r2SCAN+rVV10 run on (0001)-oriented wurtzite-type Al0.75Y0.25N between Hf(0001) electrodes at zero bias, film thickness 8 cation layers, ordered zigzag chains of the minor cation, hcp Hf constrained to the film's in-plane lattice, one domain (remark: the same calculation in HSE06 missed its lab check; the electrode is strained by up to 5.0%; an interface reacted) finished: electron Schottky barrier height with polarization pointing away from the interface = 0.42 eV, n-type Schottky barrier with polarisation pointing towards the interface = 0.96 eV, hole injection barrier at the electrode from which the polarization points away = 2.88 eV, hole Schottky barrier height with polarization pointing toward the interface = 2.33 eV
r2SCAN on HSE06 geometries run on wurtzite AlN (P63mc), Y on Al's site next to a vacancy of N, charge -1, spin 1, about Cs symmetry, nucleus: N with 4 Al at 1.87 to 1.94 Å, 3.56 Å from the atom with the most spin, mean of 2 alike (remark: the ground state is unsure; in a test radical the isotropic part was over 25% off the all-electron value) finished: a_iso(¹⁴N) = 14.8 MHz, ¹⁴N anisotropic hyperfine constant b (A∥ = a + 2b) = 1.35 MHz
r2SCAN+rVV10 run on (101)-oriented alpha-cristobalite SiO2 with a silanol number of 4.9 OH/nm2 (all single silanols), reaction O-SiH2(NHtBu)* + iPrOH → O-SiH2(OiPr)* + tBuNH2 (co-reactant's ligand exchange; following O-H* + SiH2(NHtBu)2 → O-SiH2(NHtBu)* + tBuNH2; the grafted Si is bonded to one O of the surface), cell area 1.63 nm² finished: zero-point energy correction to the activation barrier from the adsorbed state = -0.02 eV, ZPE(TS) − ZPE(separated reactants) = 0.00 eV, change in zero-point energy upon adsorption, before any reaction = 0.02 eV, ΔE_ZPE of reaction, separated products minus separated reactants = 0.01 eV
HSE06-D3(BJ)//r2SCAN+rVV10 with a ωB97M-V cluster correction run on (10-10) surface of β-Si3N4 terminated by NH2 (4.5 nm⁻²) and NH (4.5 nm⁻²), etch step (*N)SiF3 + HF(g) → *NH + SiF4(g) (HF breaking the last Si-N back bond; once the site has reacted with 2 HF; the site also has a dative bond to *NH2), cell area 1.32 nm² (remark: r2SCAN+rVV10 missed its lab check on barriers) finished: forward barrier from the adsorbed state = 1.19 eV, energy of the transition state with respect to the infinitely separated reactants = 0.42 eV, E_a,rev (from adsorbed products) = 1.80 eV